Calculated properties

gaseous WCl5(NCMe), name: (acetonitrile)pentachlorotungsten | G0W0@ωB97X-D3(BJ)//ωB97X-D3(BJ) (remark: not checked against measurements) | binding energy of occupied level 13 counted down from the HOMO, degenerate levels counted once 14.4 eV | binding energy of occupied level 14 counted down from the HOMO, degenerate levels counted once 14.6 eV | binding energy of occupied level 15 counted down from the HOMO, degenerate levels counted once 17.2 eV | binding energy of occupied level 16 counted down from the HOMO, degenerate levels counted once 17.5 eV | binding energy of occupied level 17 counted down from the HOMO, degenerate levels counted once 19.0 eV | binding energy of occupied level 18 counted down from the HOMO, degenerate levels counted once 24.0 eV
gaseous Mo(NH2)4, name: tetraamidomolybdenum | binary-encounter-Bethe (BEB) theory on G0W0 levels//ωB97X-D3(BJ) (remark: not checked against measurements) | maximum total ionisation cross section by electron impact 19.5 Å² | electron energy at the peak of the ionisation cross section 70 eV
the gas-phase dissociative electron attachment e⁻ + CrO2(NMe2)2 → CrO(NMe2)2 + O⁻ | r2SCAN-D4//ωB97X-D3(BJ) (remark: not checked against measurements; the double hybrid and the other functionals disagree) | thermodynamic energy threshold E_thr at 0 K 4.24 eV
non-crystalline In–Ga–Zn oxide with [In]:[Ga]:[Zn] = 5:1:3, O atom (bonded to 2 In and 2 Zn; 3.38 Å from the defect) at an O vacancy (charge +2; the missing O was bonded to 1 In, 1 Ga and 1 Zn; nearest metals Ga at 1.8 Å, Zn at 2.1 Å, In at 2.4 Å, Zn at 3.3 Å and In at 3.4 Å) | LAK on r2SCAN geometries (remark: such values missed their lab check; a learned potential made the glass) | oxygen-17 quadrupolar coupling C_Q 2.41 MHz
Ca+W co-substituted ZrO2 with the tetragonal P42/nmc structure (cation-site fractions: 6.25% Ca, 6.25% W), cell and ions relaxed to zero stress, single Zr28Ca2W2O64 SQS cell | HSE06 on r2SCAN+rVV10 geometries (remark: not checked against measurements) | highest occupied electronic level measured from that of the polar Pca2_1 structure, with energies lined up at the anions -0.11 eV | CBM relative to the polar Pca21 phase's CBM, anion-aligned 0.14 eV
(101)-oriented alpha-cristobalite SiO2 with 4.9 Q3 Si-OH surface sites per nm², band of the Hf-Cl stretch of Cl bonded to Hf (one mode per cell) at the reacting site after the step O-HfCl3* + H2O → O-HfCl2(OH)* + HCl (earlier: HfCl4 binds at O-H and loses Cl as HCl), simulation cell of 1.6 nm² | r2SCAN+rVV10 (remark: not checked against measurements; the product may have lower forms; less sure, as it couples to atoms that were held) | integrated IR absorption intensity per cell, polarised along the surface normal 34 km/mol
hydroxylated monoclinic ZrO2(001), with 7.5 bridging OH per nm², reaction O-H* + AlCl3 → O-AlCl2* + HCl (first ligand exchange), 1.07 nm² cell | rev-vdW-DF2//r2SCAN+rVV10 (remark: not checked against measurements) | precursor-state adsorption energy before reaction (negative = bound) -2.41 eV | reaction energy ΔE, separated reactants → separated products -1.71 eV | energy of reaction from isolated reactants to isolated products, at the best site identified -2.15 eV | product-complex energy relative to the separated reactants (products adsorbed, not yet desorbed) -2.18 eV | energy of desorption of the gaseous product 0.46 eV
reaction WOF4(g) + 3/2 N2H4(g) → W(s) + 3/2 N2(g) + H2O(g) + 4 HF(g) | rev-vdW-DF2 (remark: this method missed its lab check, putting depositions too far uphill) | ΔE_elec of reaction 1.76 eV | Gibbs free energy of reaction at 200 °C and 1 bar partial pressure of each gas -1.16 eV | Gibbs free energy of reaction at 300 °C and 1 bar partial pressure of each gas -1.70 eV | Gibbs free energy of reaction at 400 °C and 1 bar partial pressure of each gas -2.26 eV
layered hexagonal AlN co-doped with 25 cat% Be and 25 cat% Hf, held flat, cell and ions relaxed to zero stress, single Al24Be12Hf12N48 SQS cell | DFT (r2SCAN) (remark: not checked against measurements) | lattice parameter a 3.333 Å | c lattice parameter 4.381 Å
gas-phase reaction In(SiH3)Cl2 → In(SiH3)Cl + Cl | a collision-limit estimate on PBE0-D3(BJ) (remark: not checked against measurements) | upper bound on log10(k∞/s⁻¹) at 200 °C -24.3 | upper bound on log10(k∞/s⁻¹) at 300 °C -17.1 | upper bound on log10(k∞/s⁻¹) at 400 °C -12.0
gas-phase ion-pair formation e⁻ + TeCl(NEt2) → TeCl⁻ + NEt2⁺ (rearranged) + e⁻ | CCSD(T)//ωB97X-D3(BJ) (remark: not checked against measurements) | thermodynamic energy threshold E_thr at 0 K 4.82 eV
non-crystalline In–Ga–Zn oxide with [In]:[Ga]:[Zn] = 1:3:6, O atom (bonded to 1 Ga and 2 Zn at 1.81 to 1.97 Å) (the lower in coupling of 2 such), no defects, quench #8 | HSE06 on r2SCAN geometries (remark: such values missed their lab check; a learned potential made the glass; the sign means little, as η is near 1) | oxygen-17 quadrupolar coupling C_Q -4.58 MHz
amorphous Ga2O3 (a-Ga2O3), O atom (bonded to 3 Ga; 3.38 Å from the defect) at interstitial H (charge -1; as H on metal; nearest metals Ga at 1.6 Å, Ga at 1.9 Å, Ga at 2.9 Å, Ga at 3.0 Å and Ga at 3.4 Å) | DFT (r2SCAN) (remark: such values missed their lab check; a learned potential made the glass; usually not the lowest form at this charge; includes a lasting rearrangement of the glass) | oxygen-17 quadrupolar coupling C_Q 6.22 MHz | electric-field-gradient (EFG) asymmetry η 0.28
cubic Y2O3, zirconium-fluorine pair (ZrY–FO), charge -1, spin 1/2, on the Y site with 6 O at a mean 2.28 Å, about C1 symmetry, nucleus: Zr with 5 O at 2.07 to 2.44 Å, part of the defect, 3.94 Å from the atom with the most spin | r2SCAN on HSE06 geometries (remark: hardly checked against measurements for such a metal; the isotropic part is numerically unsure by about 3 MHz; the isotropic part lacks core polarization; in a test radical the isotropic part was over 25% off the all-electron value) | isotropic component of the ⁹¹Zr hyperfine tensor -0.47 MHz
Si3H8* → SiH3SiHSiH3* + H* on Co/Si-terminated CoSi(100) with 3.4 preadsorbed CH2CHCH2 per nm², A = 1.17 nm² | rev-vdW-DF2 (remark: the layer rearranges into a higher form than its reference, and a lower one may exist) | d_TS(Si-H), breaking bond 2.52 Å | magnitude of the imaginary frequency at the transition state in the rigid-slab approximation 486 cm-1 | q_Bader(ads) at the TS -0.14 e | ΔE_ZPE‡ for the forward reaction -0.06 eV
amorphous gallium zinc oxide with an atomic Ga:Zn ratio of 2:1, Zn atom (with a share of the trapped electrons; neighbours O at 1.99, 2.10 and 2.35 Å; nearest metal Ga at 2.37 Å; 3.24 Å from the defect) at an O vacancy holding one H (charge -1; as H on metal; the missing O was bonded to 2 Ga and 2 Zn; nearest metals Ga at 1.6 Å, Ga at 2.1 Å, Zn at 2.4 Å, Zn at 3.3 Å and Zn at 3.4 Å) | DFT (r2SCAN) (remark: a learned potential made the glass; metals trap two of the electrons; includes a lasting rearrangement of the glass) | increase in s-electron count within the atomic sphere relative to the same atom without the defect 0.15
threefold-coordinated C atom with one dangling bond and three Si neighbours, near the interface between SiO2 and the polar (0001) and (000-1) faces of 4H-SiC (model no. 2), 0.8 Å into the 4H-SiC from interface 2, the C face, (000-1), of 4H-SiC against SiO2, total charge 0, reaction: C• + H2 → C-H + H | DFT (r2SCAN) (remark: one path at one site in one model; the same calculation in HSE06 missed its lab check) | E_FS relative to neutral DB + H2(g) 0.78 eV | ΔE_rxn (separated reactants → separated products) 0.29 eV
Hf1 O2 [Pca21, orthorhombic], lanthanum dopant on a hafnium site (LaHf), spin magnetic moments of 2 and 1 μB in charge states +1 and 0, respectively, metastable in charge state 0 | DD-r2SCAN (remark: the same atoms are lower as another defect; such values missed their lab check) | effective vibrational quantum ħΩ at charge +1 along the generalized coordinate Q between charge states +1 and 0 29 meV | structural relaxation energy of the q = 0 state from the atomic positions of the q = +1 state 1.57 eV | S_HR in charge state 0, from the geometry of charge state +1 44 | effective vibrational quantum ħΩ at charge 0 along the generalized coordinate Q between charge states +1 and 0 32 meV | full width at half maximum of the emission band at 0 K for electron capture at charge +1 0.61 eV
ligand-exchange pathway from Ti(CH3)Cl3 + Al(C2H5)3 to Ti(C2H5)Cl3 + Al(C2H5)2(CH3) in the gas phase | PBE0-D3(BJ)//ωB97X-D3(BJ) (remark: not checked against measurements) | relative enthalpy ΔH of the singlet TS in step 1 of 2 at 298 K (separated reactants as zero) 7.3 kJ mol⁻¹
β-Si3N4(0001) with respective NH2 and NH surface densities of 6.0 and 6.0 nm⁻², reaction N-H* + SiH2Me2 → N-SiHMe2* + H2 (first ligand exchange), simulation cell of area 1.50 nm² | transition-state theory on HSE06-D3(BJ)//r2SCAN+rVV10 with a CCSD(T) cluster correction (remark: r2SCAN+rVV10 missed its lab check on barriers) | log10 of the first-order rate constant in s⁻¹ for barrier crossing from the adsorbed state at 300 °C -1.5 | log10 of the first-order rate constant in s⁻¹ for barrier crossing from the adsorbed state at 400 °C 0.5
Cl_O in amorphous In-Ga oxide (In:Ga = 1:1), site average | DD-PBE0 + transition-state theory with r2SCAN prefactors (remark: a learned potential made the glass; not checked against measurements; a lower hop is often missed; one hop doesn't show how mobile it is) | log10 of the lowest-barrier hop rate per second, charge +1, Cl moving to another site, at 100 °C -14.0 | log10 of the lowest-barrier hop rate per second, charge +1, Cl moving to another site, at 250 °C -6.3 | log10 of the lowest-barrier hop rate per second, charge +1, Cl moving to another site, at 400 °C -2.1
zinc blende GaAs, vacancy-silicon pair (VAs–SiGa), charge +1, spin 1/2, about Cs symmetry, nucleus: Si with 3 As at 2.39 Å, part of the defect and with the most spin | r2SCAN on HSE06 geometries (remark: this charge is never the stable one; the isotropic part lacks core polarization) | isotropic ²⁹Si hyperfine parameter A_iso -570 MHz | anisotropic HF interaction constant b for ²⁹Si (defined by A∥ = a + 2b) -42.6 MHz
rutile TiO2 [P42/mnm], Ru on Ti's site, net spin 1 μB at charge -1 and 0 μB at charge -2 | r2SCAN + one-dimensional multiphonon theory with HSE06 coupling (remark: depends on the cell's size; the host also self-traps holes; other routes probably dominate; such values missed their lab check badly, and real capture can be far faster) | direct multiphonon-emission cross section for valence-band hole capture at 300 K, q = -2 9.4e-23 cm²
homogeneous gas-phase protolytic reaction between SiH3CH3 and H2 producing SiH4 and CH4 | ωB97M-V//ωB97X-D3(BJ) (remark: this method missed its lab check on activation energies) | activation enthalpy at 298 K relative to the separated reactants on the singlet surface 305.1 kJ mol⁻¹
ordered Hf0.5Zr0.5O2 [Pc, monoclinic], vacancy-strontium pair (VO–SrHf), polar orthorhombic phase, Hf and Zr in alternate (001) planes, charge -1, spin 1/2, on the O site with 2 Hf and 1 Zr at a mean 2.11 Å, about C1 symmetry, nucleus: Sr with 7 O at 2.33 to 2.89 Å, part of the defect, 3.67 Å from the atom with the most spin | DD-PBE0 on HSE06 geometries (remark: the isotropic part lacks core polarization) | a_iso(⁸⁷Sr) -58.6 MHz | dipolar hyperfine coupling constant T of ⁸⁷Sr (A∥ = a_iso + 2T) -6.56 MHz
Ge(111), with one H on each top Ge atom, etch step (*Ge)GeH2(OH) + HF(g) + H2O(g) → *GeH + GeH2F(OH)(g) + H2O(g) (HF breaking the last Ge-Ge back bond, with H2O as the proton's relay), 1.25 nm² cell | RPBE//r2SCAN+rVV10 (remark: not checked against measurements) | total adsorption energy of the two co-adsorbed reactants (negative for exothermic adsorption) -0.49 eV | overall reaction energy (isolated reactants to isolated products) -0.33 eV | adsorbed product complex energy with respect to the isolated reactants -0.16 eV | ΔE for desorbing both volatile reaction products -0.17 eV
H-capped 4H-SiC(11-20), reaction AlCH3(g) + H* → AlH(CH3)* (insertion in a surface bond) at a surface Si atom, simulation cell of area 1.07 nm² | r2SCAN+rVV10 (remark: charges from the smooth valence density) | q_Bader(reacting Si) at the TS 2.00 e | q_Bader(reacting H) at the TS -0.71 e | q_Bader(reacting Al) at the TS 1.48 e
O_i near the SiO2/Al0.25Ga0.75N interface, both polar faces of Al0.25Ga0.75N, 0.5 Å into the amorphous SiO2 from interface 2, the N face, (000-1), of Al0.25Ga0.75N against SiO2, bonded to 1 Ga + 1 Si at charge +2, bonded to 1 Ga + 1 Si at charge -2 | hybrid DFT (HSE06) (remark: one site in one model; its depth differs with its charge) | spin-only total magnetic moment of the supercell, charge state -2 0.00 μ_B | minimum bond length at the O atom (O–Si bond), charge state -2 1.615 Å | IAO atomic charge of O for the defect in charge state -2 -0.89 e
shorted thin-film capacitor of wurtzite-structured Zn0.67Mg0.33O(0001) with Al-terminated IrAl(001) as top and bottom electrodes, 8 cation planes thick, ordered alloy with zigzag chains of the rarer cation, CsCl-type IrAl strained to fit the film, single domain, planes counted from the interface that the polarization points away from | r2SCAN+rVV10 (remark: not checked against measurements; the electrode is strained by up to 6.2%; an interface reacted) | out-of-plane polar cation–anion displacement in cation layer 1 0.67 Å | out-of-plane polar cation–anion displacement in cation layer 2 0.66 Å | out-of-plane polar cation–anion displacement in cation layer 3 0.64 Å | out-of-plane polar cation–anion displacement in cation layer 4 0.63 Å | out-of-plane polar cation–anion displacement in cation layer 5 0.61 Å | out-of-plane polar cation–anion displacement in cation layer 6 0.61 Å
a single Cr adatom on bare AlN(10-10) | r2SCAN+rVV10 | closest N separation at the energetically most favourable adsorption site 1.96 Å | vertical distance above the outermost atom of the clean surface, at the minimum-energy site 1.75 Å | QTAIM (Bader) charge at the minimum-energy site 0.34 e | adatom spin moment magnitude (Hirshfeld) at the preferred adsorption site 4.15 μ_B
amorphous Ga-Zn oxide (Ga:Zn = 5:1), H atom (neighbours Ga at 1.55 Å (which has 3 O), Ga at 2.17 Å (3 O); nearest O at 2.43 and 2.49 Å; H at 2.13 Å) at an O vacancy holding two H (charge 0; as two H on metals; the missing O was bonded to 3 Ga; nearest metals Ga at 1.7 Å, Ga at 1.9 Å, Ga at 2.3 Å, Ga at 3.3 Å and Ga at 3.4 Å) | LAK on r2SCAN geometries (remark: such values missed their lab check, which had only other elements; a learned potential made the glass) | ²H C_Q 0.083 MHz | electric-field-gradient (EFG) asymmetry η 0.18
GB diffusion of Ni in fcc Al, Σ9 (221)[1-10] symmetric tilt boundary | DFT (r2SCAN) (remark: this method missed its lab check) | segregation energy referenced to the solute's lowest-energy site in bulk Al (negative values favor segregation) -0.76 eV